compound, system, theory, remark, result
β-Ga2O3 (C2/m) containing H_O defects at 6.3×10²⁰ cm⁻³ (1.11% of all O sites), "periodic array of neutral dopants, site beside 3 Ga (1 of them tetrahedral), at the undoped r2SCAN lattice, site symmetry m, no spin-orbit coupling", TASK on r2SCAN geometries, "the same calculation in HSE06 missed its lab check; another form is close in energy, and other methods may prefer it", Fermi energy EF above the valence-band maximum (VBM) 4.835 eV; doping-induced increase in optical bandgap 0.783 eV; electron optical effective mass 0.426 m₀; bare plasma frequency ωp 1.43 eV
Sb-doped 3C-SiC (F-43m) with 6.25% of the Si sites substituted (3.0×10²¹ cm⁻³), "periodic array of neutral dopants, at the undoped r2SCAN lattice, no spin-orbit coupling", LAK on r2SCAN geometries, the same calculation in HSE06 missed its lab check, Fermi energy EF above the valence-band maximum (VBM) 2.940 eV; electron optical effective mass 0.418 m₀; bare plasma frequency ωp 3.16 eV
"Sb-substituted SiGe (F-43m, 3.7% Sb occupancy on the Si site, 8.7×10²⁰ cm⁻³)", "ordered alloy, periodic array of neutral dopants, at the undoped r2SCAN lattice, no spin-orbit coupling", DFT (r2SCAN), the same calculation in HSE06 missed its lab check, Fermi energy EF above the valence-band maximum (VBM) 1.018 eV; electron optical effective mass 0.379 m₀; bare plasma frequency ωp 1.78 eV
P-doped 3C-SiC (F-43m) with 3.12% of the C sites substituted (1.5×10²¹ cm⁻³), "periodic array of neutral dopants, at the undoped r2SCAN lattice, no spin-orbit coupling", HSE06 on r2SCAN geometries, this method missed its lab check, Fermi energy EF above the valence-band maximum (VBM) 2.709 eV; electron optical effective mass 0.355 m₀; bare plasma frequency ωp 2.42 eV
"Zn-site-doped ZnO (P63mc, [Al]/([Al]+[Zn]) = 6.25%, N_Al = 2.6×10²¹ cm⁻³)", "periodic array of neutral dopants, at the undoped r2SCAN lattice, no spin-orbit coupling", LAK on r2SCAN geometries, the same calculation in HSE06 missed its lab check, Fermi energy EF above the valence-band maximum (VBM) 3.097 eV; doping-induced increase in optical bandgap 1.860 eV; electron optical effective mass 0.587 m₀; bare plasma frequency ωp 2.49 eV
ZnO (space group P63mc) with 1.39% In occupancy of the Zn sites (5.9×10²⁰ In atoms per cm³), "periodic array of neutral dopants, at the undoped r2SCAN lattice, no spin-orbit coupling", LAK on r2SCAN geometries, the same calculation in HSE06 missed its lab check, Fermi energy EF above the valence-band maximum (VBM) 2.216 eV; doping-induced increase in optical bandgap 0.841 eV; electron optical effective mass 0.404 m₀; bare plasma frequency ωp 1.42 eV
ZnO (P63mc) with F on 2.78% of the O sites (1.2×10²¹ cm⁻³), "periodic array of neutral dopants, at the undoped r2SCAN lattice, no spin-orbit coupling", HSE06 on r2SCAN geometries, this method missed its lab check, Fermi energy EF above the valence-band maximum (VBM) 3.543 eV; doping-induced increase in optical bandgap 1.174 eV; electron optical effective mass 0.441 m₀; bare plasma frequency ωp 1.92 eV
SnO2 (P42/mnm) with W on 6.25% of the Sn sites (1.7×10²¹ cm⁻³), "periodic array of neutral dopants, at the undoped r2SCAN lattice, no spin-orbit coupling", DFT (r2SCAN), "the same calculation in HSE06 missed its lab check; dopant states pin the Fermi level, so the carrier count is an estimate", Fermi energy EF above the valence-band maximum (VBM) 3.033 eV; doping-induced increase in optical bandgap 1.411 eV
"Zn-site-doped ZnO (P63mc, [Y]/([Y]+[Zn]) = 2.78%, N_Y = 1.2×10²¹ cm⁻³)", "periodic array of neutral dopants, at the undoped r2SCAN lattice, no spin-orbit coupling", TASK on r2SCAN geometries, the same calculation in HSE06 missed its lab check, Fermi energy EF above the valence-band maximum (VBM) 3.189 eV; doping-induced increase in optical bandgap 1.262 eV; electron optical effective mass 0.460 m₀; bare plasma frequency ωp 1.88 eV
"S-substituted InP (F-43m, 3.12% S occupancy on the P site, 6.1×10²⁰ cm⁻³)", "periodic array of neutral dopants, at the undoped r2SCAN+rVV10 lattice, no spin-orbit coupling", HSE06 on r2SCAN geometries, this method missed its lab check; the Fermi level is uncertain; the sampled k-points may miss some valleys, Fermi energy EF above the valence-band maximum (VBM) 2.357 eV; doping-induced increase in optical bandgap 1.069 eV
niobium-doped R3m InGaZnO4 with a dopant concentration of 3.1×10²¹ cm⁻³ (25% of the gallium sites), "crystal with Ga and Zn in separate layers, periodic array of neutral dopants, at the undoped r2SCAN lattice, site symmetry m, no spin-orbit coupling", DFT (r2SCAN), "the same calculation in HSE06 missed its lab check; another form is close in energy, and other methods may prefer it; the band is ill-defined, so it's taken as rigid; dopant states pin the Fermi level, so the carrier count is an estimate", Fermi energy EF above the valence-band maximum (VBM) 3.726 eV; doping-induced increase in optical bandgap 1.982 eV
cerium-doped R3m InGaZnO4 with a dopant concentration of 1.4×10²¹ cm⁻³ (11.1% of the gallium sites), "crystal with Ga and Zn in separate layers, periodic array of neutral dopants, at the undoped r2SCAN lattice, no spin-orbit coupling", DFT (r2SCAN), "the same calculation in HSE06 missed its lab check; the band is ill-defined, so it's taken as rigid; dopant states pin the Fermi level, so the carrier count is an estimate", Fermi energy EF above the valence-band maximum (VBM) 2.517 eV; doping-induced increase in optical bandgap 0.772 eV